Relaxed structures from a DFT study of the reaction O-H* + O-Sn(NMe2)3* → (O)2Sn(NMe2)2* + HNMe2 (later ligand exchange; following O-H* + Sn(NMe2)4 → O-Sn(NMe2)3* + HNMe2; the grafted Sn is bonded to one O of the surface) on α-cristobalite SiO2(101) with 4.9 single silanols per nm²

They can include metastable forms, forms that only their symmetry keeps from distorting, and reference structures, such as a clean host or a free molecule. Many lattices were held, and may come from another functional. Learned potentials proposed many of the starting structures, and made any amorphous part.

A slab (6 C, 33 H, 3 N, 64 O, 32 Si and 1 Sn atoms), relaxed in r2SCAN+rVV10 with the first 40 atoms held:
139
Lattice="12.8567 0 0 -2.0524 12.6918 0 0 0 25" pbc="T T F"
H 7.08 2.814 6
H 3.353 5.987 6
H -0.375 9.16 6
H 8.755 12.333 6
H 1.73 0.184 6.474
H 10.859 3.357 6.474
H 7.132 6.53 6.474
H 3.405 9.703 6.474
O 5.86 1.102 7.332
O 2.133 4.275 7.332
O 11.262 7.448 7.332
O 7.535 10.621 7.332
Si 6.589 2.542 7.355
Si 2.862 5.715 7.355
Si -0.866 8.888 7.355
Si 8.264 12.061 7.355
Si 2.254 0.295 7.843
O 9.267 0.518 7.774
Si 11.383 3.467 7.843
O 5.539 3.691 7.774
Si 7.656 6.64 7.843
O 1.812 6.864 7.774
Si 3.929 9.813 7.843
O 10.941 10.037 7.774
O 0 2.816 7.898
O 9.129 5.989 7.898
O 5.402 9.162 7.898
O 1.675 12.335 7.898
Si 5.232 0.017 8.345
O 2.383 1.84 8.29
Si 1.505 3.19 8.345
O 11.512 5.013 8.29
Si 10.634 6.363 8.345
O 7.785 8.186 8.29
Si 6.907 9.536 8.345
O 4.058 11.358 8.29
O 7.806 2.577 8.414
O 4.078 5.75 8.414
O 0.351 8.923 8.414
O 9.481 12.096 8.414
Si 10.776 11.238 8.847
Si 9.109 1.721 8.852
O 10.408 2.68 8.864
Si 5.377 4.889 8.854
O 6.68 5.846 8.867
Si 1.652 8.067 8.856
O 2.956 9.02 8.866
O -0.774 12.189 8.868
O 5.241 0.645 9.838
O 1.521 3.853 9.808
O 10.673 7.007 9.823
O 6.925 10.171 9.827
O 5.181 4.288 10.343
O 10.524 10.66 10.333
O 8.951 1.152 10.355
O 1.471 7.51 10.366
O 0.123 2.144 11.232
O 9.201 5.333 11.207
O 5.472 8.509 11.247
O 1.744 11.66 11.227
Si 4.592 0.382 11.297
Si 0.872 3.582 11.252
Si 9.99 6.748 11.254
Si 6.258 9.927 11.272
O -0.172 4.768 11.598
O 8.966 7.948 11.587
O 5.25 11.137 11.611
O 3.582 1.588 11.676
Si 9.422 1.37 11.891
Si 5.661 4.501 11.876
Si 1.929 7.71 11.909
Si 11.045 10.84 11.852
O -0.348 10.185 11.999
O 7.142 3.906 12.119
O 10.897 0.773 12.166
O 5.772 6.072 12.221
O 3.401 7.106 12.175
O 9.534 2.939 12.271
O 2.053 3.641 12.346
O 2.017 9.266 12.34
O -1.664 12.398 12.256
O 5.754 0.366 12.426
Si 12.458 1.112 12.379
Si 8.682 4.305 12.354
O 11.139 6.756 12.396
Si 4.961 7.458 12.377
O 7.427 9.932 12.391
Si 1.164 10.646 12.357
Si -0.392 5.894 12.743
Si 8.742 9.065 12.74
O 8.357 0.599 12.821
Si 3.334 2.748 12.787
O 0.873 6.898 12.839
O 10.013 10.063 12.833
Si 5.065 12.249 12.782
O 4.637 3.717 12.854
O -0.114 1.79 13.836
O 8.894 5.025 13.809
O 1.259 11.405 13.761
O 5.218 8.086 13.854
H 0.827 1.844 14.087
H 9.801 4.987 14.148
H 6.14 8.263 14.093
O 2.871 2.16 14.215
O -0.726 5.171 14.167
H 8.666 7.389 14.217
O 8.424 8.323 14.158
H -0.382 4.278 14.291
O 4.998 11.596 14.252
H 4.359 10.895 14.522
H 3.383 1.514 14.801
H -1.284 11.522 14.905
H 2.037 8.574 14.981
H -1.304 9.762 15.129
H 6.02 0.695 15.317
H 3.636 8.07 15.524
C -1.275 10.728 15.656
Sn 1.632 11.384 15.684
C 2.78 8.702 15.774
N 3.224 10.101 15.843
H 5.397 2.265 15.864
N 4.044 0.676 16.079
C 5.418 1.189 16.08
H 10.655 10.815 16.24
N -0.129 10.87 16.545
H 2.344 8.35 16.721
H 5.053 9.679 16.763
C 4.169 10.303 16.941
H 4.502 11.342 16.971
H 5.91 1.053 17.054
H 3.203 2.329 17.055
H 2.257 0.831 17.195
C 3.268 1.242 17.188
H -0.129 8.818 17.17
C -0.103 9.843 17.575
H 3.759 10.026 17.925
H 3.731 1.046 18.166
H 0.791 9.938 18.201
H -0.976 9.958 18.233

A slab (6 C, 33 H, 3 N, 64 O, 32 Si and 1 Sn atoms), relaxed in r2SCAN+rVV10 with the first 40 atoms held:
139
Lattice="12.8567 0 0 -2.0524 12.6918 0 0 0 25" pbc="T T F"
H 7.08 2.814 6
H 3.353 5.987 6
H -0.375 9.16 6
H 8.755 12.333 6
H 1.73 0.184 6.474
H 10.859 3.357 6.474
H 7.132 6.53 6.474
H 3.405 9.703 6.474
O 5.86 1.102 7.332
O 2.133 4.275 7.332
O 11.262 7.448 7.332
O 7.535 10.621 7.332
Si 6.589 2.542 7.355
Si 2.862 5.715 7.355
Si -0.866 8.888 7.355
Si 8.264 12.061 7.355
Si 2.254 0.295 7.843
O 9.267 0.518 7.774
Si 11.383 3.467 7.843
O 5.539 3.691 7.774
Si 7.656 6.64 7.843
O 1.812 6.864 7.774
Si 3.929 9.813 7.843
O 10.941 10.037 7.774
O 0 2.816 7.898
O 9.129 5.989 7.898
O 5.402 9.162 7.898
O 1.675 12.335 7.898
Si 5.232 0.017 8.345
O 2.383 1.84 8.29
Si 1.505 3.19 8.345
O 11.512 5.013 8.29
Si 10.634 6.363 8.345
O 7.785 8.186 8.29
Si 6.907 9.536 8.345
O 4.058 11.358 8.29
O 7.806 2.577 8.414
O 4.078 5.75 8.414
O 0.351 8.923 8.414
O 9.481 12.096 8.414
Si 10.775 11.238 8.848
Si 9.108 1.72 8.852
O 10.408 2.678 8.864
Si 5.376 4.888 8.856
O 6.68 5.845 8.867
Si 1.652 8.066 8.855
O 2.956 9.02 8.866
O -0.774 12.189 8.868
O 5.239 0.666 9.831
O 1.525 3.858 9.805
O 10.674 7.001 9.825
O 6.93 10.165 9.829
O 5.177 4.291 10.348
O 10.525 10.66 10.335
O 8.942 1.15 10.354
O 1.47 7.5 10.361
O 0.126 2.138 11.211
Si 0.876 3.576 11.246
O 9.208 5.323 11.213
O 1.768 11.641 11.171
Si 4.599 0.371 11.287
Si 9.998 6.738 11.258
O 5.508 8.479 11.252
Si 6.277 9.906 11.278
O -0.167 4.76 11.599
O 8.978 7.94 11.597
O 5.255 11.102 11.623
O 3.575 1.552 11.709
Si 11.057 10.842 11.85
Si 9.419 1.357 11.889
Si 5.658 4.484 11.884
Si 1.935 7.702 11.9
O -0.332 10.194 11.986
O 10.899 0.764 12.147
O 7.143 3.892 12.115
O 3.409 7.099 12.16
O 9.53 2.924 12.28
O 2.059 3.627 12.336
O 5.768 6.049 12.253
O 2.025 9.259 12.321
Si 1.187 10.647 12.318
O -1.66 12.401 12.253
O 5.772 0.347 12.404
Si 12.456 1.114 12.362
Si 8.682 4.293 12.356
O 11.149 6.747 12.398
Si 4.968 7.443 12.383
O 7.451 9.928 12.393
Si -0.382 5.885 12.744
Si 8.764 9.06 12.749
O 8.367 0.57 12.822
Si 3.326 2.729 12.803
O 0.883 6.891 12.836
O 10.039 10.055 12.84
Si 5.072 12.222 12.784
O 4.639 3.685 12.858
O 1.32 11.44 13.699
O -0.128 1.814 13.812
O 8.89 5.016 13.811
O 5.206 8.086 13.857
H 0.812 1.864 14.069
H 6.124 8.27 14.106
O 2.829 2.176 14.236
H 9.795 4.976 14.154
O -0.71 5.16 14.169
H 8.675 7.385 14.225
O 8.446 8.322 14.169
H -0.385 4.257 14.278
O 4.983 11.583 14.26
H 4.337 10.887 14.516
H 5.678 1.042 14.747
H 3.307 1.568 14.885
H 1.99 8.55 14.931
H -1.521 11.846 14.911
H -0.936 9.431 15.217
H 3.586 8.062 15.502
Sn 1.604 11.422 15.641
C 2.715 8.678 15.74
C 5.408 1.252 15.781
N 3.137 10.081 15.837
H 5.358 2.341 15.905
C -1.233 12.011 15.96
H 1.18 0.348 16.051
N 4.086 0.693 16.086
C -0.716 9.689 16.267
H 6.204 0.87 16.433
N -0.232 11.058 16.444
H 10.716 11.922 16.571
H 2.267 8.307 16.674
H 0.003 8.968 16.66
H 11.205 9.568 16.829
H 4.944 9.665 16.8
C 4.05 10.279 16.962
H 4.375 11.321 17.011
C 3.651 1.093 17.429
H 3.502 2.18 17.451
H 2.709 0.609 17.695
H 3.617 9.991 17.932
H 4.396 0.842 18.198

A slab (6 C, 33 H, 3 N, 64 O, 32 Si and 1 Sn atoms), relaxed in r2SCAN+rVV10 with the first 40 atoms held:
139
Lattice="12.8567 0 0 -2.0524 12.6918 0 0 0 25" pbc="T T F"
H 7.08 2.814 6
H 3.353 5.987 6
H -0.375 9.16 6
H 8.755 12.333 6
H 1.73 0.184 6.474
H 10.859 3.357 6.474
H 7.132 6.53 6.474
H 3.405 9.703 6.474
O 5.86 1.102 7.332
O 2.133 4.275 7.332
O 11.262 7.448 7.332
O 7.535 10.621 7.332
Si 6.589 2.542 7.355
Si 2.862 5.715 7.355
Si -0.866 8.888 7.355
Si 8.264 12.061 7.355
Si 2.254 0.294 7.843
O 9.266 0.518 7.774
Si 11.383 3.467 7.843
O 5.539 3.691 7.774
Si 7.656 6.64 7.843
O 1.812 6.864 7.774
Si 3.929 9.813 7.843
O 10.942 10.037 7.774
O 0 2.816 7.898
O 9.129 5.989 7.898
O 5.402 9.162 7.898
O 1.675 12.335 7.898
Si 5.232 0.017 8.345
O 2.383 1.84 8.29
Si 1.505 3.19 8.345
O 11.512 5.013 8.29
Si 10.634 6.363 8.345
O 7.785 8.186 8.29
Si 6.907 9.536 8.345
O 4.058 11.358 8.29
O 7.806 2.577 8.414
O 4.078 5.75 8.414
O 0.351 8.923 8.414
O 9.48 12.096 8.414
Si 9.108 1.72 8.85
Si 5.38 4.892 8.846
Si 10.774 11.237 8.848
O 10.408 2.679 8.865
O 6.679 5.851 8.866
Si 1.652 8.067 8.858
O 2.956 9.02 8.866
O -0.775 12.187 8.869
O 5.237 0.652 9.83
O 1.545 3.819 9.832
O 10.67 7.011 9.821
O 6.919 10.172 9.828
O 8.941 1.146 10.35
O 5.208 4.282 10.33
O 10.503 10.656 10.329
O 1.476 7.506 10.366
O 0.104 2.136 11.241
O 9.197 5.351 11.217
Si 4.591 0.41 11.292
Si 0.884 3.556 11.276
Si 9.996 6.76 11.257
O 5.465 8.562 11.307
Si 6.273 9.965 11.289
O 1.771 11.679 11.275
O 3.583 1.625 11.647
O -0.142 4.764 11.604
O 8.977 7.96 11.603
O 5.286 11.194 11.623
Si 11.068 10.826 11.835
Si 9.436 1.377 11.874
Si 5.689 4.53 11.853
Si 1.943 7.708 11.908
O -0.322 10.173 11.911
O 10.894 0.743 12.141
O 7.156 3.911 12.141
O 9.566 2.948 12.234
O 5.814 6.104 12.171
O 3.415 7.09 12.161
O -1.645 12.385 12.235
O 2.042 9.262 12.332
O 5.777 0.464 12.394
Si 12.453 1.08 12.37
O 2.021 3.57 12.428
Si 8.703 4.305 12.356
O 11.153 6.752 12.39
Si 4.967 7.462 12.391
O 7.46 9.975 12.39
Si 1.166 10.631 12.367
Si -0.376 5.895 12.739
Si 8.76 9.088 12.746
O 8.367 0.649 12.838
Si 3.376 2.756 12.794
O 4.631 3.784 12.819
O 0.89 6.895 12.84
O 10.055 10.052 12.841
Si 5.059 12.312 12.772
O -0.157 1.737 13.845
O 8.93 4.983 13.828
O 1.146 11.333 13.804
O 5.201 8.013 13.903
H 9.849 4.969 14.136
H 6.119 8.207 14.144
H 0.749 1.663 14.179
O -0.729 5.175 14.164
O 8.402 8.363 14.166
O 4.864 11.62 14.204
O 3.125 2.129 14.263
H -0.338 4.306 14.314
H 8.721 7.459 14.28
H 6.686 1.998 14.353
H 1.708 11.034 14.595
H 3.877 1.676 14.725
H 5.752 3.271 15.131
C 6.279 2.327 15.31
H 3.685 9.189 15.255
N 5.319 1.343 15.84
H 2.058 8.718 15.759
Sn 4.017 12.114 15.907
H 7.111 2.529 16.001
C 2.912 9.361 16.008
N 2.474 10.761 15.987
H 7.082 10.878 16.235
H 5.748 9.779 16.628
H 0.597 10.297 16.781
H 0.99 12.014 16.797
H 4.159 2.739 16.888
H 3.291 9.051 16.993
C 6.323 10.634 16.995
C 1.406 11.015 16.954
H 9.027 0.554 17.067
C 4.748 1.838 17.099
N 5.443 11.757 17.31
H 4.08 1.099 17.546
C 8.255 0.217 17.779
H 5.513 2.108 17.841
H 6.847 10.318 17.907
H 7.592 1.06 17.99
H 1.73 10.913 18
H 6.713 12.65 18.717

A slab (6 C, 33 H, 3 N, 64 O, 32 Si and 1 Sn atoms), relaxed in r2SCAN+rVV10 with the first 40 atoms held:
139
Lattice="12.8567 0 0 -2.0524 12.6918 0 0 0 25" pbc="T T F"
H 7.08 2.814 6
H 3.353 5.987 6
H -0.375 9.16 6
H 8.755 12.333 6
H 1.73 0.184 6.474
H 10.859 3.357 6.474
H 7.132 6.53 6.474
H 3.405 9.703 6.474
O 5.86 1.102 7.332
O 2.133 4.275 7.332
O 11.262 7.448 7.332
O 7.535 10.621 7.332
Si 6.589 2.542 7.355
Si 2.862 5.715 7.355
Si -0.866 8.888 7.355
Si 8.264 12.061 7.355
Si 2.254 0.295 7.843
O 9.267 0.518 7.774
Si 11.383 3.467 7.843
O 5.539 3.691 7.774
Si 7.656 6.64 7.843
O 1.812 6.864 7.774
Si 3.929 9.813 7.843
O 10.941 10.037 7.774
O 0 2.816 7.898
O 9.129 5.989 7.898
O 5.402 9.162 7.898
O 1.675 12.335 7.898
Si 5.232 0.017 8.345
O 2.383 1.84 8.29
Si 1.505 3.19 8.345
O 11.512 5.013 8.29
Si 10.634 6.363 8.345
O 7.785 8.186 8.29
Si 6.907 9.536 8.345
O 4.058 11.358 8.29
O 7.806 2.577 8.414
O 4.078 5.75 8.414
O 0.351 8.923 8.414
O 9.481 12.096 8.414
Si 10.776 11.238 8.848
Si 9.109 1.721 8.853
O 10.408 2.679 8.864
Si 5.377 4.889 8.853
O 6.68 5.847 8.867
Si 1.653 8.067 8.855
O 2.956 9.02 8.866
O -0.774 12.188 8.868
O 5.243 0.65 9.836
O 1.522 3.852 9.808
O 10.673 7.005 9.824
O 6.924 10.171 9.827
O 5.181 4.291 10.344
O 10.522 10.662 10.335
O 8.951 1.151 10.356
O 1.471 7.507 10.364
O 0.125 2.139 11.23
O 9.204 5.33 11.211
O 1.754 11.655 11.214
Si 4.593 0.381 11.293
Si 0.872 3.579 11.25
Si 9.994 6.745 11.257
O 5.484 8.503 11.254
Si 6.264 9.924 11.275
O -0.173 4.763 11.595
O 8.97 7.945 11.595
O 5.25 11.127 11.62
O 3.578 1.582 11.674
Si 9.422 1.367 11.892
Si 5.663 4.499 11.877
Si 1.931 7.705 11.906
Si 11.049 10.838 11.852
O -0.341 10.187 11.99
O 7.144 3.902 12.118
O 10.898 0.769 12.167
O 5.775 6.068 12.232
O 3.405 7.103 12.169
O 9.534 2.934 12.276
O 2.053 3.639 12.344
O 2.02 9.261 12.336
Si 1.171 10.643 12.345
O -1.662 12.395 12.261
O 5.757 0.368 12.42
Si 12.458 1.11 12.379
Si 8.683 4.301 12.357
O 11.143 6.752 12.397
Si 4.964 7.454 12.381
O 7.438 9.937 12.39
Si -0.388 5.888 12.742
Si 8.749 9.066 12.744
O 8.358 0.592 12.824
Si 3.333 2.745 12.783
O 0.879 6.889 12.836
O 10.025 10.057 12.839
Si 5.063 12.247 12.782
O 4.637 3.712 12.85
O 1.271 11.414 13.744
O -0.113 1.792 13.835
O 8.893 5.019 13.814
O 5.212 8.085 13.86
H 0.829 1.843 14.083
H 6.134 8.254 14.103
O 2.874 2.159 14.213
H 9.801 4.982 14.15
O -0.721 5.158 14.164
H 8.674 7.4 14.232
O 8.42 8.329 14.163
H -0.384 4.26 14.276
O 4.976 11.601 14.257
H 4.363 10.871 14.503
H 3.405 1.521 14.794
H -1.208 11.587 14.858
H 2.007 8.547 14.963
H 6.062 0.759 15.331
H 3.582 8.018 15.561
Sn 1.665 11.39 15.657
C 2.732 8.672 15.772
N 3.208 10.061 15.826
H 5.415 2.305 15.917
H 10.75 10.5 15.92
C -1.328 11.274 15.898
N 4.078 0.695 16.056
C 5.444 1.223 16.099
N -0.081 10.738 16.419
H -1.7 12.138 16.475
H 2.258 8.349 16.712
H 5.034 9.61 16.737
C 4.163 10.251 16.918
H 4.514 11.284 16.943
H 2.252 0.825 17.114
H 5.922 1.06 17.076
H 3.205 2.315 17.062
C 3.269 1.225 17.158
C -0.155 10.374 17.82
H 3.754 9.984 17.906
H -0.91 9.589 17.964
H 3.694 0.995 18.146
H 0.803 9.974 18.168
H -0.431 11.217 18.477

A slab (6 C, 33 H, 3 N, 64 O, 32 Si and 1 Sn atoms), relaxed in r2SCAN+rVV10 with the first 40 atoms held:
139
Lattice="12.8567 0 0 -2.0524 12.6918 0 0 0 25" pbc="T T F"
H 7.08 2.814 6
H 3.353 5.987 6
H -0.375 9.16 6
H 8.755 12.333 6
H 1.73 0.184 6.474
H 10.859 3.357 6.474
H 7.132 6.53 6.474
H 3.405 9.703 6.474
O 5.86 1.102 7.332
O 2.133 4.275 7.332
O 11.262 7.448 7.332
O 7.535 10.621 7.332
Si 6.589 2.542 7.355
Si 2.862 5.715 7.355
Si -0.866 8.888 7.355
Si 8.264 12.061 7.355
Si 2.254 0.295 7.843
O 9.267 0.518 7.774
Si 11.383 3.467 7.843
O 5.539 3.691 7.774
Si 7.656 6.64 7.843
O 1.812 6.864 7.774
Si 3.929 9.813 7.843
O 10.941 10.037 7.774
O 0 2.816 7.898
O 9.129 5.989 7.898
O 5.402 9.162 7.898
O 1.675 12.335 7.898
Si 5.232 0.017 8.345
O 2.383 1.84 8.29
Si 1.505 3.19 8.345
O 11.512 5.013 8.29
Si 10.634 6.363 8.345
O 7.785 8.186 8.29
Si 6.907 9.536 8.345
O 4.058 11.358 8.29
O 7.806 2.577 8.414
O 4.078 5.75 8.414
O 0.351 8.923 8.414
O 9.481 12.096 8.414
Si 1.651 8.065 8.849
Si 9.109 1.719 8.859
O 10.406 2.68 8.866
Si 5.375 4.89 8.865
O 6.681 5.846 8.864
O 2.954 9.021 8.865
Si 10.781 11.238 8.852
O -0.774 12.193 8.864
O 5.231 0.668 9.826
O 1.492 3.876 9.792
O 10.639 6.992 9.832
O 6.962 10.18 9.816
O 1.452 7.489 10.345
O 10.588 10.653 10.347
O 8.958 1.147 10.371
O 5.173 4.35 10.376
O 0.037 2.232 11.237
Si 0.821 3.657 11.235
O 5.445 8.522 11.193
Si 6.24 9.934 11.224
O 1.666 11.77 11.241
Si 4.518 0.491 11.268
O 9.132 5.366 11.259
Si 9.942 6.772 11.266
O -0.219 4.865 11.54
O 5.207 11.151 11.482
O 3.558 1.729 11.605
O 8.936 8.002 11.572
Si 9.381 1.374 11.924
Si 5.579 4.556 11.937
Si 1.888 7.75 11.881
Si 11.041 10.901 11.884
O 7.059 3.964 12.208
O 3.359 7.155 12.176
O 2.017 9.323 12.214
O -0.351 10.296 12.18
O -1.714 12.472 12.222
O 10.861 0.845 12.275
O 9.411 2.941 12.303
O 1.995 3.751 12.319
O 5.718 6.133 12.307
O 5.71 0.438 12.391
Si 12.438 1.197 12.412
Si 8.608 4.336 12.407
O 11.079 6.796 12.421
Si 4.91 7.522 12.363
O 7.366 9.972 12.386
Si 1.203 10.713 12.387
Si 4.977 12.241 12.649
Si -0.427 5.95 12.726
Si 8.705 9.118 12.725
O 8.309 0.525 12.82
Si 3.224 2.793 12.826
O 0.818 6.983 12.825
O 9.964 10.127 12.827
O 4.533 3.791 12.89
O -0.031 1.856 13.847
O 5.164 8.304 13.789
O 1.497 11.347 13.825
O 8.871 5.032 13.865
H 0.951 1.941 14.004
H 4.82 10.413 13.976
O 4.639 11.37 14.021
O -0.725 5.192 14.14
H 6.082 8.267 14.105
O 8.352 8.38 14.139
O 2.761 2.09 14.152
H 9.792 4.999 14.166
H -0.318 4.324 14.265
H 8.688 7.482 14.26
H 6.319 2.291 14.621
H -0.615 11.934 14.847
H 1.767 9.102 15.076
H 2.742 1.114 15.339
H 4.699 2.392 15.328
Sn 2.554 11.988 15.361
H 7.902 0.596 15.478
C 5.735 2.125 15.539
H 3.319 8.541 15.729
C -0.484 12.19 15.896
N 5.84 0.758 16.037
C 2.373 9.045 15.982
N 2.789 0.315 16.05
H 0.7 0.072 16.234
C 7.224 0.404 16.321
H 6.126 2.808 16.306
H -0.397 11.275 16.488
N 2.575 10.369 16.551
H 5.268 12.045 16.599
H 1.837 8.41 16.702
H 7.566 1.012 17.17
C 2.902 0.847 17.419
H 3.786 1.479 17.496
H 4.394 9.909 17.58
H 2.009 1.43 17.665
C 3.395 10.347 17.747
H 2.99 0.02 18.129
H 3.528 11.356 18.148
H 2.903 9.742 18.522

A slab (6 C, 33 H, 3 N, 64 O, 32 Si and 1 Sn atoms), relaxed in r2SCAN+rVV10 with the first 40 atoms held:
139
Lattice="12.8567 0 0 -2.0524 12.6918 0 0 0 25" pbc="T T F"
H 7.08 2.814 6
H 3.353 5.987 6
H -0.375 9.16 6
H 8.755 12.333 6
H 1.73 0.184 6.474
H 10.859 3.357 6.474
H 7.132 6.53 6.474
H 3.405 9.703 6.474
O 5.86 1.102 7.332
O 2.133 4.275 7.332
O 11.262 7.448 7.332
O 7.535 10.621 7.332
Si 6.589 2.542 7.355
Si 2.862 5.715 7.355
Si -0.866 8.888 7.355
Si 8.264 12.061 7.355
Si 2.254 0.295 7.843
O 9.267 0.518 7.774
Si 11.383 3.467 7.843
O 5.539 3.691 7.774
Si 7.656 6.64 7.843
O 1.812 6.864 7.774
Si 3.929 9.813 7.843
O 10.941 10.037 7.774
O 0 2.816 7.898
O 9.129 5.989 7.898
O 5.402 9.162 7.898
O 1.675 12.335 7.898
Si 5.232 0.017 8.345
O 2.383 1.84 8.29
Si 1.505 3.19 8.345
O 11.512 5.013 8.29
Si 10.634 6.363 8.345
O 7.785 8.186 8.29
Si 6.907 9.536 8.345
O 4.058 11.358 8.29
O 7.806 2.577 8.414
O 4.078 5.75 8.414
O 0.351 8.923 8.414
O 9.481 12.096 8.414
Si 10.775 11.236 8.844
Si 9.109 1.721 8.854
O 10.408 2.68 8.864
Si 5.376 4.89 8.86
O 6.681 5.845 8.867
Si 1.651 8.071 8.86
O 2.96 9.016 8.865
O -0.776 12.189 8.868
O 5.308 0.646 9.825
O 1.52 3.827 9.826
O 10.651 6.997 9.828
O 6.916 10.165 9.83
O 10.511 10.633 10.318
O 8.958 1.152 10.362
O 5.166 4.328 10.362
O 1.445 7.564 10.383
O 1.726 11.669 11.146
Si 4.566 0.39 11.231
O -0.004 2.192 11.226
O 9.126 5.359 11.218
Si 0.838 3.583 11.262
Si 9.946 6.758 11.253
O 5.466 8.494 11.262
Si 6.236 9.923 11.268
O 3.56 1.621 11.489
O -0.146 4.821 11.596
O 8.942 7.979 11.577
O 5.213 11.133 11.588
Si 11.014 10.852 11.836
Si 9.363 1.392 11.913
Si 5.579 4.506 11.921
Si 1.873 7.798 11.933
O -0.37 10.242 12.019
O 7.071 3.942 12.18
O 3.338 7.177 12.193
O -1.735 12.424 12.188
O 10.826 0.807 12.276
O 9.456 2.963 12.276
O 5.655 6.069 12.334
O 5.677 0.374 12.423
Si 12.399 1.133 12.375
O 1.978 3.531 12.404
Si 8.616 4.336 12.376
O 11.084 6.749 12.404
Si 4.897 7.492 12.414
O 1.978 9.35 12.374
O 7.396 9.957 12.398
Si 1.137 10.745 12.357
Si 3.293 2.622 12.745
Si -0.415 5.934 12.742
Si 8.716 9.087 12.739
Si 4.995 12.249 12.746
O 8.268 0.617 12.814
O 4.55 3.66 12.841
O 0.81 6.98 12.848
O 9.986 10.089 12.832
O 1.209 11.571 13.714
O -0.033 1.764 13.83
O 8.864 5.052 13.827
H 0.94 1.877 13.877
O 5.134 8.208 13.863
O 2.93 1.765 14.049
H 9.78 5.019 14.143
O -0.737 5.19 14.161
H 8.67 7.421 14.232
H 6.051 8.244 14.171
O 8.397 8.345 14.155
H 4.692 10.58 14.202
O 4.842 11.534 14.194
H -0.348 4.317 14.287
H -1.213 11.652 14.709
H 1.948 9.752 15.004
Sn 3.796 0.17 15.161
H 5.215 3.508 15.318
H 6.975 1.81 15.498
H 1.273 1.049 15.65
C -1.085 11.734 15.786
H 3.488 9.682 15.886
H 3.614 3.163 15.988
C 2.415 9.933 15.97
N 1.746 0.262 16.091
N 4.96 1.545 16.123
C 4.68 2.967 16.113
H -0.524 10.871 16.149
H 6.6 0.224 16.187
C 6.381 1.288 16.267
H 10.793 11.777 16.271
N 2.198 11.291 16.421
H 1.987 9.22 16.693
H 4.997 3.396 17.076
H 6.729 1.642 17.249
C 1.819 0.503 17.545
H 2.403 1.404 17.74
H 3.934 11.283 17.661
C 2.855 11.514 17.692
H 0.815 0.611 17.966
H 0.265 12.342 18.006
H 2.748 12.551 18.015
H 2.416 10.861 18.464

A slab (4 C, 26 H, 2 N, 64 O, 32 Si and 1 Sn atoms), relaxed in r2SCAN+rVV10 with the first 40 atoms held:
129
Lattice="12.8567 0 0 -2.0524 12.6918 0 0 0 25" pbc="T T F"
H 7.08 2.814 6
H 3.353 5.987 6
H -0.375 9.16 6
H 8.755 12.333 6
H 1.73 0.184 6.474
H 10.859 3.357 6.474
H 7.132 6.53 6.474
H 3.405 9.703 6.474
O 5.86 1.102 7.332
O 2.133 4.275 7.332
O 11.262 7.448 7.332
O 7.535 10.621 7.332
Si 6.589 2.542 7.355
Si 2.862 5.715 7.355
Si -0.866 8.888 7.355
Si 8.264 12.061 7.355
Si 2.254 0.295 7.843
O 9.267 0.518 7.774
Si 11.383 3.467 7.843
O 5.539 3.691 7.774
Si 7.656 6.64 7.843
O 1.812 6.864 7.774
Si 3.929 9.813 7.843
O 10.941 10.037 7.774
O 0 2.816 7.898
O 9.129 5.989 7.898
O 5.402 9.162 7.898
O 1.675 12.335 7.898
Si 5.232 0.017 8.345
O 2.383 1.84 8.29
Si 1.505 3.19 8.345
O 11.512 5.013 8.29
Si 10.634 6.363 8.345
O 7.785 8.186 8.29
Si 6.907 9.536 8.345
O 4.058 11.358 8.29
O 7.806 2.577 8.414
O 4.078 5.75 8.414
O 0.351 8.923 8.414
O 9.481 12.096 8.414
Si 9.108 1.721 8.853
O 10.408 2.678 8.864
Si 5.378 4.891 8.852
O 6.68 5.849 8.865
Si 1.65 8.064 8.851
O 2.954 9.02 8.867
Si 10.779 11.238 8.852
O -0.774 12.192 8.866
O 5.235 0.663 9.825
O 1.53 3.843 9.817
O 10.663 7.013 9.82
O 6.912 10.169 9.829
O 5.193 4.304 10.346
O 1.45 7.475 10.342
O 10.57 10.661 10.347
O 8.942 1.153 10.358
O 0.079 2.178 11.233
O 9.165 5.378 11.22
Si 4.558 0.445 11.271
Si 0.856 3.601 11.256
Si 9.973 6.783 11.254
O 5.43 8.571 11.298
Si 6.246 9.971 11.283
O 1.72 11.718 11.256
O 3.56 1.665 11.616
O -0.174 4.808 11.574
O 8.967 8.001 11.58
O 5.266 11.214 11.597
Si 9.411 1.398 11.891
Si 5.658 4.545 11.879
Si 1.919 7.697 11.876
Si 11.058 10.871 11.878
O 3.383 7.072 12.134
O -0.332 10.238 12.097
O 10.876 0.789 12.181
O 9.527 2.971 12.242
O 7.129 3.935 12.153
O 5.781 6.12 12.209
O 2.049 9.268 12.227
O -1.669 12.438 12.246
O 5.727 0.46 12.397
Si 12.437 1.14 12.383
O 2.007 3.643 12.387
Si 8.673 4.334 12.365
O 11.123 6.779 12.395
Si 4.923 7.477 12.389
O 7.419 9.978 12.397
Si 1.208 10.645 12.367
Si -0.405 5.918 12.731
Si 8.736 9.106 12.745
O 8.335 0.651 12.841
Si 3.327 2.785 12.778
O 4.608 3.78 12.842
O 0.856 6.93 12.83
O 10.008 10.102 12.842
Si 5.03 12.321 12.759
O -0.139 1.821 13.839
O 8.909 5.024 13.828
O 1.434 11.268 13.834
O 5.088 8.075 13.891
H 0.788 1.801 14.13
H 9.823 4.995 14.149
O -0.74 5.178 14.146
O 2.971 2.119 14.201
H 5.987 8.304 14.165
O 8.401 8.363 14.155
O 4.761 11.627 14.189
H -0.377 4.292 14.273
H 8.69 7.447 14.25
H 3.626 1.516 14.685
H 6.386 1.595 14.928
Sn 2.972 11.504 15.036
H 2.81 8.139 15.245
H 1.268 9.025 15.358
N 4.65 0.703 15.742
C 5.799 1.608 15.849
C 2.185 8.769 15.893
H 5.428 2.63 15.993
N 2.87 9.98 16.346
H 4.822 9.097 16.427
H 6.462 1.363 16.691
H 1.905 8.179 16.775
H 2.972 0.057 16.852
C 3.83 0.725 16.96
C 4.117 9.674 17.041
H 3.449 1.742 17.111
H 4.615 10.592 17.367
H 4.389 0.431 17.859
H 3.888 9.084 17.937
